Calculated properties

HSE06 ΔSCF on r2SCAN+rVV10 geometries gives a surface O atom (bonded to N and 2 Hf; accepting an H bond from O; 0.6 Å below the adsorbate-free surface's top heavy atom) beside reacted ClF3 (split into ClF (with no bond to the surface) and 2 × F (on Hf)) on aminated m-HfO2(001) (3.8 μ-NH2 nm⁻², 3.8 μ-OH nm⁻²) (coverage = 0.95/nm2) (remark: its lab check passed, but had no case like this; the surface is metastable, as it has a lower form; other products may be lower) an O 1s BE (vs. E_vac of the adsorbate-free surface, one-point calibration to experiment) of 537.34 eV and an O 1s core-level shift with respect to the substrate line of 2.64 eV.
PBEsol on r2SCAN geometries gives one impact of a neutral 50 eV Ar atom on structurally rearranged model of a-Si3N4 with F and NH species (angle of incidence 30° (normal = 0°), 1.59 Å from H 1.0 Å below the top and 1.66 Å from N 1.8 Å below the top, 0 K, frame of highest force on the projectile) (remark: not checked against measurements; one trajectory, not a mean; a learned potential made the glass) a system potential energy measured from that of the unperturbed target and the free projectile of 20.64 eV.
r2SCAN+rVV10//rev-vdW-DF2 gives the splitting of surface-bound CH3CH2I into surface-bound C2H5 and I on the iridium (111) surface already carrying 1.9 cyclopentadienyl ligands per square nanometer (slab cell with a surface area of 1.61 nm²) (remark: not checked against measurements; the layer has a lower arrangement that the search missed) a reaction energy with each species adsorbed separately of -1.56 eV.
harmonic transition-state theory on RPBE//rev-vdW-DF2 predicts that the reaction H2* → 2 H* on Al/Co-terminated CoAl(110) precovered with 14.3 Al per nm² (slab cell with a surface area of 0.91 nm²) has a base-10 logarithm of the per-site reverse rate constant in s⁻¹ at 300 °C and unit coverages of -1.7 and a log₁₀ of the surface reaction probability per collision from the gas phase at 300 °C of -7.7.
HSE gives Re interstitial within a freestanding 2H-WSe2 monolayer (remark: its charges may be different centres) a favoured charge state q for E_F in the middle of the gap of 0.00 e, a q_max (stable charge states) of 1 e and a lowest stable charge state of -1 e.
HSE06 ΔSCF on r2SCAN geometries gives Zn on Ga's site next to a vacancy of As in zinc-blende GaAs in F-43m (charge 0, atom: Ga with 3 As at 2.50 to 2.62 Å and 1 Ga at 2.98 Å, 2.0 Å from the defect) (remark: such values missed their lab check, which had only other elements; one k-point can split like atoms by about 0.3 eV) an E_B(Ga 2p) − E_B(Ga 2p, perfect crystal) of -0.11 eV.
HSE gives a B-on-N antisite in cubic boron nitride (charge +1, spin 1/2, about Cs symmetry, nucleus: B with 3 B at 1.60 to 1.73 Å, part of the defect and with the most spin) (remark: the ground state is unsure; in a test radical the isotropic part was over 25% off the all-electron value) a smallest-magnitude principal value of the ¹¹B hyperfine tensor of -33.7 MHz, a principal ¹¹B hyperfine coupling constant with the second-largest absolute value of -35.6 MHz, a largest-magnitude principal value of the ¹¹B hyperfine tensor of 76.6 MHz and a core contribution to A_iso(¹¹B) of -47.2 MHz.
r2SCAN+rVV10 predicts that Ta on Ge's site in Ge4Se3S in P-1 (an ordered alloy, on the 2i site with 1 S + 2 Se neighbours at a mean 2.53 Å) (remark: the spin is unsure) has a local magnetic moment on the Ta atom in charge state +2, within its PAW sphere of 0.61 Bohr magnetons, a local magnetic moment on the Ta atom in charge state +1, within its PAW sphere of 1.14 Bohr magnetons, a local magnetic moment on the Ta atom in charge state 0, within its PAW sphere of 1.42 Bohr magnetons, a local magnetic moment on the Ta atom in charge state -1, within its PAW sphere of 1.06 Bohr magnetons and a local magnetic moment on the Ta atom in charge state -2, within its PAW sphere of 0.56 Bohr magnetons.
r2SCAN+rVV10 gives the reaction Si-O + H2S → Si-SH + H-O of one molecule with one Si-O bond in fluorosilicate glass (SiOF) with 7% F (modelled as Si36F8O68) (at one 1.61 Å bond picked as typical, with the attacked Si bonded to 4 O, and the leaving O to 2 Si at an angle of 168° to the bond) (remark: this method missed its lab check on reaction energies; the glass is a bond-switching model) a net reaction energy E_rxn (reference: molecule in vacuum and empty glass matrix, negative values favorable) of 1.00 eV.
r²SCAN gives an Os-for-Mo substitution in Mo3Si (trimolybdenum silicide) in Pm-3n (Δμ_i ≤ 0 and vacancy E_f ≥ 0 as the only bounds on the rich limits, no limits from other compounds) (remark: not checked against measurements) a dissolution energy of Os from bulk Os (Mo-rich) of 0.88 eV and a dissolution energy of Os from bulk Os (Si-rich) of 0.44 eV.
PBE0-D3(BJ)//ωB97X-D3(BJ) gives the gas-phase dissociative ionization e⁻ + CrCp(CO)(NO) → CrCp(CO) + NO⁺ + 2 e⁻ (remark: not checked against measurements) a reaction threshold energy from thermochemistry at 0 K of 11.53 eV.
B2GP-PLYP-D3(BJ)//ωB97X-D3(BJ) predicts that the gas-phase dissociative electron attachment e⁻ + SeCl(OSiMe3) → SeCl⁻ + OSiMe3 (remark: not checked against measurements) has a reaction threshold energy from thermochemistry at 0 K of 0.53 eV.
optB86b-vdW gives a ZrSSe (Se-Zr-S from the bottom) on GaSe bilayer with the GaSe layer on AbbA and the ZrSSe layer on AcB sites (stacking sequence read from the bottom up, capital letters denote anions, lattice-matched by strain) (remark: not checked against measurements) a potential step (top vacuum minus bottom vacuum) of -102.6 mV.
harmonic transition-state theory on r2SCAN+rVV10//rev-vdW-DF2 predicts that CH3CCHCCH3(ads) → CH3CCHCCH2(ads) + H(ads) on Al/Cu-terminated θ-CuAl2(101) (remark: the same calculation in rev-vdW-DF2 missed its lab check on barriers) has a base-10 logarithm of the per-site reverse rate constant in s⁻¹ at 300 °C and unit coverages of 3.8.
LDA predicts that Mg/Hf co-substituted wurtzite AlN with cation-site fractions of 8.33% Mg and 8.33% Hf (+3% biaxially strained (0001) film, disorder represented by a single Al40Mg4Hf4N48 SQS, concerted polarization flip through the flat-layered hexagonal structure) (remark: the same calculation in r2SCAN+rVV10 missed its lab check; real films switch at far lower fields) has an E_c,int from the path's maximum slope, forward direction of 12.9 MV/cm and a backward intrinsic coercive field (maximum-slope estimate from the switching path) of 12.8 MV/cm.
optB88-vdW//rev-vdW-DF2 predicts that the surface dissociation step CH2C* + * → CHC* + H* on Al/Ru-terminated RuAl(110) (remark: not checked against measurements) has a reaction energy with each species adsorbed separately of -0.06 eV.
RPBE-D3//r2SCAN+rVV10 gives acetic acid adsorbed on bare InAs(110) (coverage 0.64 per nm², intact) (remark: the same calculation in r2SCAN+rVV10 missed its lab check) an adsorption energy (negative if bound) of -0.68 eV.
HSE06 ΔSCF on r2SCAN geometries gives an aluminum–oxygen divacancy in rhombohedral lanthanum aluminum oxide in R-3c (charge -3, atom: O with 1 Al at 1.81 Å and 4 La at 2.40 to 2.70 Å, 2.0 Å from the defect) (remark: such values missed their lab check) an E_B(O 1s) − E_B(O 1s, perfect crystal) of -1.23 eV.
r²SCAN gives S trapped at a vacancy of Al in TiAlN2 in I41/amd (S next to 2 N, one Ti atom moved from its own site to a site of Al, including the vacancy's formation, S taken from S2 gas, removed Al referred to the pure element) (remark: not checked against measurements) a heat of solution without zero-point correction of 5.46 eV and a zero-point-corrected energy of solution ΔE_sol of 5.51 eV.
r2SCAN+rVV10 predicts that Hf0.25Zr0.75O2:Sc (Pca2₁, 12.5% cation-site substitution, 3.12% of O sites vacant for charge balance) (0 GPa, Zr21Hf7Sc4O62 quasirandom supercell, single configuration) has an average low-frequency dielectric constant at constant strain of 30.6, a κ along the long axis a (static, fixed strain) of 20.9, a low-frequency dielectric constant along [010], clamped cell of 26.0 and an ε_c at fixed strain (static, polar axis) of 45.1.
r²SCAN gives an O atom (bonded to 4 In at 2.15 to 2.56 Å) in amorphous In-Ga-Zn-O (In:Ga:Zn = 3:2:1) (pristine, quenched model 3) (remark: such values missed their lab check; a learned potential made the glass) a ¹⁷O C_Q of 3.61 MHz and an asymmetry η_Q of the quadrupole coupling tensor of 0.32.
HSE predicts that a S-for-O substitution complexed with a S-for-O substitution in wurtzite zinc monoxide (energetically preferred configuration in each charge state) (remark: the pair may not be bound; not checked against measurements) has a change in defect formation energy at -1.5% volumetric strain under hydrostatic deformation, charge state 0 of 339 meV, a change in defect formation energy at +1.5% volumetric strain under hydrostatic deformation, charge state 0 of -330 meV, a change in defect formation energy at -2% biaxial strain in the (001) plane for charge state 0 of 438 meV, a change in defect formation energy at +2% biaxial strain in the (001) plane for charge state 0 of -445 meV, a formation energy at -1% strain under [100] uniaxial stress relative to the unstrained crystal, charge state 0, energetically most favourable orientation of 60 meV and a formation energy at +1% strain under [100] uniaxial stress relative to the unstrained crystal, charge state 0, energetically most favourable orientation of -63 meV.
r2SCAN+rVV10 gives a wurtzite Al0.67Sc0.33N(0001) capacitor with short-circuited Pt(111) electrodes (8 cation planes thick, ordered alloy with zigzag chains of the rarer cation, fcc Pt strained to fit the film, abrupt single-domain model, polarized from bottom to top, with one N vacancy in the outermost layer at the top interface, one per 55 Å², neutral cell, planes counted from the interface that the polarization points away from) (remark: not checked against measurements) a mean QTAIM charge of the cations in cation plane 1 of 2.23 e, a mean QTAIM charge of the cations in cation plane 2 of 2.23 e, a mean QTAIM charge of the cations in cation plane 3 of 2.23 e, a mean QTAIM charge of the cations in cation plane 4 of 2.23 e, a mean QTAIM charge of the cations in cation plane 5 of 2.23 e and a mean QTAIM charge of the cations in cation plane 6 of 2.23 e.
transition-state theory on ωB97M-V//r2SCAN+rVV10 gives the ligand transfer F* + AlCl(CH3)2 → CH3* + AlFCl(CH3), which hands CH3 to a top Zr atom (originally bonded to 5 F and 3 O; already with 2 CH3 in place of as many F) on fluorinated m-ZrO2(-111), F areal density 18.0 × 10¹⁴ cm⁻² (1.33 nm² slab cell) (remark: r2SCAN+rVV10 missed its lab check on barriers; a higher saddle may lie on the way; a surface atom is also pulled from its site; the barrier may be largely the molecule's release from another site; the products lie above the transition state; the starting surface has a lower form; the surface is metastable, as it has a lower form) a log10 of the gas-surface reaction rate per open site in s⁻¹ at 1 Torr and 350 °C, gas phase as the initial state of -2.6, a common logarithm of the elementary-step rate constant in s⁻¹ at 150 °C, referenced to the adsorbed state of -7.0, a common logarithm of the elementary-step rate constant in s⁻¹ at 250 °C, referenced to the adsorbed state of -3.3 and a common logarithm of the elementary-step rate constant in s⁻¹ at 350 °C, referenced to the adsorbed state of -0.8.
GGA-PBEsol gives a solute Cl atom at the coincidence boundary between the (0001) faces of Ru and Ti (interfacial solute density of one atom per 1.01 nm², 16:13 surface cells in coincidence at 13.9°, titanium layer strained by 2.2% and 2.2%) (remark: the same calculation in r2SCAN missed its lab check; an idealized interface, with no sites tried inside the Ti; a lower structure may exist; a lower, rearranged form isn't counted; the conductor would break within itself first) a solute-induced change in the work of separation per solute atom in the Rice-Wang model, solute on the Ru side after fracture (negative = embrittling) of -4.35 eV.
G0W0@ωB97X-D3(BJ)//ωB97X-D3(BJ) gives gaseous AlCl2(dmae) (name: dichloro(2-dimethylaminoethoxo)aluminium) (remark: not checked against measurements) a binding energy of occupied level 14, counted from the highest, with levels of like energy grouped of 16.2 eV, a binding energy of occupied level 15, counted from the highest, with levels of like energy grouped of 17.1 eV, a binding energy of occupied level 16, counted from the highest, with levels of like energy grouped of 17.7 eV, a binding energy of occupied level 17, counted from the highest, with levels of like energy grouped of 18.1 eV, a binding energy of occupied level 18, counted from the highest, with levels of like energy grouped of 20.3 eV and a binding energy of occupied level 19, counted from the highest, with levels of like energy grouped of 22.1 eV.
PBEsol on r2SCAN+rVV10 geometries predicts that a short-circuited TiN(111)/Al0.67Sc0.33N(0001)/TiN(111) capacitor with a wurtzite film and Ti-terminated electrodes (8 cation planes thick, ordered alloy with zigzag chains of the rarer cation, rock-salt TiN strained to fit the film, single domain, with Y in place of all the outermost cations at its top interface, polarized toward the top interface) (remark: the same calculation in HSE06 missed its lab check; the electrode is strained by up to 5.6%; an interface reacted) has an electron Schottky barrier height with polarization pointing away from the interface of 0.58 eV, an electron SBH at the interface on the head side of the polarization vector of 0.84 eV, a hole injection barrier at the electrode from which the polarization points away of 2.30 eV and a hole barrier Φ_h at the interface with positive bound polarization charge of 2.04 eV.
collision-limit rate theory on PBE0-D3(BJ)//ωB97X-D3(BJ) gives the gas-phase ligand exchange AlF3 + GeH4 → AlHF2 + GeH3F (remark: not checked against measurements; no saddle was found, and the real rate may be far lower) a log10 of an upper bound on the high-pressure-limit rate coefficient in cm³ molecule⁻¹ s⁻¹ at 100 °C of -23.7, a log10 of an upper bound on the high-pressure-limit rate coefficient in cm³ molecule⁻¹ s⁻¹ at 200 °C of -20.4, a log10 of an upper bound on the high-pressure-limit rate coefficient in cm³ molecule⁻¹ s⁻¹ at 300 °C of -18.2 and a log10 of an upper bound on the high-pressure-limit rate coefficient in cm³ molecule⁻¹ s⁻¹ at 400 °C of -16.7.
r2SCAN+rVV10 gives W substituting for Co at the coincidence interface of Si-terminated CoSi2(111) with two sheets of graphene (most stable site, one solute atom per 1.10 nm², matched at 3:7 surface cells, rotated by 10.9°, graphene strained by 0.1% and 0.1%) (remark: an idealized interface, with no sites tried inside the graphene) a minimum W-Si distance from the solute of 2.37 Å, a minimum W-Co distance from the solute of 3.20 Å, a W solute charge from Bader analysis of -0.03 e and a V_Vor(W solute) of 16.7 Å3.
r²SCAN predicts that a Zn atom (bonded to 4 O; 3.57 Å from the defect) at an O vacancy with one H 2.5 Å away (charge -1; as H on metal; the missing O was bonded to 1 Ga and 2 Zn; the metals nearest to the vacant site are Zn at 1.3 Å, Ga at 1.7 Å, Ga at 2.8 Å, Zn at 2.9 Å and Zn at 3.4 Å) in amorphous In-Ga-Zn-O (In:Ga:Zn = 1:3:6) (remark: not checked against measurements; a learned potential made the glass; metals trap two of the electrons, and in HSE06 such forms are almost never as stable as charge +1; without the cell's charged background, about 0.2 eV higher per unit of positive charge; with the core hole its sign may differ) has an initial-state zinc 1s core-electron binding energy minus its mean value in the film without defects of 0.40 eV and a Zn 1s BE shift (initial state only, same atom, defective minus pristine) of 0.05 eV.
r2SCAN molecular dynamics gives the Mo PKA in MoS2 (molybdenum(IV) sulfide) (2H polytype, 6-fold S-coordinated, 150-atom supercell at 0 K, r2SCAN+rVV10 lattice constants, recoil along [1 -0.71 -0.29 -0.73], 24° from the nearest bond direction, impact parameter 1.0 Å to the S atom 2.2 Å ahead, single trajectory at a 20.6 eV recoil) a number of surviving Mo vacancies of 1, a number of surviving S vacancies of 0.00, a total number of atoms left in interstitial, off-lattice or antisite positions of 1, a number of atoms relocated to another lattice site of their own species of 0.00 and a final PKA distance d_final from its starting site of 3.1 Å.
ωB97X-D3(BJ) gives the gas-phase ligand exchange GaHF2 + BH3 → GaH2F + BH2F a length of the new gallium–hydrogen bond in the first reaction product of 1.55 Å, a Mayer bond order (MBO) of the newly formed Ga–H bond in the first product of 0.96, a charge on Ga in the first product from Hirshfeld population analysis of 0.54 e, a d(B–F) of the new bond in the second product of 1.32 Å, a Mayer bond order (MBO) of the newly formed B–F bond in the second product of 1.21 and a B Hirshfeld charge (product 2) of 0.26 e.